According to PET-OMat-S (machine-learned potential), hexagonal Pb3SeTe2 (P-6m2) has a volume of 33.9 Å³ per atom.
At the MACE-MPA-0 (machine-learned potential) level, tetragonal GaSr2SbO6 (P4/mbm) shows a volume of 12.7 Å³ per atom.
At the DFT-PBEsol level, Ba2ZrSnO6 (P4/mmm) (+2.4% biaxial strain in the (001) plane, other dimensions held) shows a mean electron mass of 0.30 electron masses.
At the DFT-PBEsol level, a 2D sheet of InSbTe3 (+1.5% biaxial strain in its plane) (remark: doubtful) shows an electron affinity of 4.64 eV.